Calculated properties

formula, system, functional, remark, ⁶⁷Zn quadrupolar coupling constant C_Q [MHz], electric-field-gradient (EFG) asymmetry η
amorphous InGaZnO4 (cooled at 3 K/ps), "Zn atom (bonded to 4 O and 1 H; to 4 O without the defect; 1.87 Å from the defect) at interstitial H (charge -1; as H on metal; nearest metals Zn at 1.7 Å, Zn at 1.9 Å, In at 2.2 Å, Ga at 2.7 Å and Ga at 3.1 Å)", DFT (r2SCAN), such values missed their lab check; a learned potential made the glass; usually not the lowest form at this charge; includes a lasting rearrangement of the glass, -12.2, 0.56